Computed values

Calculations on the reaction Al(CH3CH(CH2)CH3)(CH3)* → Al(CH3CH(CH2)CH3)* + CH3* on Al-terminated γ-TiAl(110) with rev-vdW-DF2 (remark: this method missed its lab check) yield an activation barrier relative to the adsorbed reactant of 0.06 eV.
Calculations on CH<sub>3</sub>C(CH<sub>2</sub>)C(CH<sub>3</sub>)CH<sub>2</sub>O(ads) → CH<sub>3</sub>C(CH<sub>2</sub>)C(CH<sub>3</sub>)CHO(ads) + H(ads) on the Ru(10-15) surface with RPBE//rev-vdW-DF2 yield an activation barrier relative to the adsorbed reactant of 0.84 eV.